| crystal | system | method | remark | Si-29 contact hyperfine constant [MHz] | axial component b of the ²⁹Si hyperfine tensor (A∥ = a + 2b) [MHz] |
|---|---|---|---|---|---|
| c-Si | Ru in an interstitial position, charge 0, spin 1, about Td symmetry, nucleus: Si with 4 Si at 2.33 to 2.35 Å, 4.79 Å from the atom with the most spin, mean of 4 alike | HSE06 hybrid DFT | the isotropic part lacks core polarization | 4.84 | 0.15 |